Computed values

wurtzite AlN (P63mc), Zr on Al's site next to a vacancy of N, charge -2, atom: Al with 3 N at 1.97 to 1.98 Å, 1.8 Å from the defect; HSE06 ΔSCF on r²SCAN geometries (remark: such values missed their lab check, which had only other elements); change in aluminum 2p binding energy from its perfect-crystal value: -2.01 eV
pristine monoclinic HfO2(001), surface Hf atom (bonded to 4 O, and to N of the adsorbate; 0.7 Å below the adsorbate-free surface's top heavy atom) beside intact adsorbed SiMe2(NMe2)2, coverage 0.95 per nm²; HSE06 ΔSCF on r²SCAN+rVV10 geometries (remark: its lab check passed, but had no case like this; the surface is metastable, as it has a lower form; a bond of the surface opens; less sure for a transition metal in a compound); Hf 4f7/2 core-level shift with respect to the substrate line: 0.16 eV
an O vacancy with added S near the interface of amorphous HfO2 on amorphous In2O3, 2.4 Å into the amorphous In2O3 from interface 1; HSE (remark: one site in one model; a lower structure may be missing; includes a wider rearrangement of the stack; not checked against measurements); binding energy of S relative to a free S atom (positive if bound), charge state +2 before and after binding: 1.63 eV
HfZrO4 (Pc, #7), O-site vacancy adjacent to a W substitutional on Hf, polar orthorhombic phase, Hf and Zr in alternate (001) planes, charge +3, spin 1/2, on the O site with 2 Hf and 2 Zr at a mean 2.19 Å, about C1 symmetry, nucleus: Zr with 7 O at 2.03 to 2.32 Å, 3.4 Å from the atom with the most spin; PBEsol on HSE06 geometries (remark: not checked against measurements; the sign means little, as η is near 1); ⁹¹Zr nuclear quadrupole coupling constant (NQCC): 28.2 MHz
Li/Ti co-substituted wurtzite GaN with cation-site fractions of 2.08% Li and 4.17% Ti, stress-free, one quasi-random Ga45Ti2LiN48 cell, uniform polarization reversal through the layered hexagonal structure; r²SCAN+rVV10; V/N_cation at the transition state: 22.18 Å3; c/a ratio at the transition state: 1.415; theoretical energy band gap (at the transition state): 1.9 eV
polar orthorhombic (Pca21) ZrO2 with Sc on 12.5% of the cation sites and compensating vacancies on 3.12% of the O sites, (001) film at -2% biaxial strain, one quasi-random Zr28Sc4O62 cell; HSE06 on r²SCAN+rVV10 geometries (remark: not checked against measurements; the polar phase is strongly distorted); theoretical energy band gap (counting any defect levels): 5.3 eV
elementary step NH3* → NH2* + H* on CH2CHCH2-covered Ir(111) with 2.9 preadsorbed CH2CHCH2 per nm², 1.03 nm² cell; RPBE//rev-vdW-DF2; activation energy of the reverse reaction from the separately adsorbed products: 0.98 eV; Ea,app (from the gas-phase reactant): 1.26 eV; transition-state destabilisation relative to the clean surface, both energies referenced to the gas (positive = less stable): 0.61 eV
GaSb (F-43m, #216), in shear on (001) along [110], other stresses relaxed; GGA-PBEsol; true shear stress at a shear strain of 21%: 6.26 GPa; true shear stress at a shear strain of 24.5%: 6.56 GPa; true shear stress at a shear strain of 28%: 6.35 GPa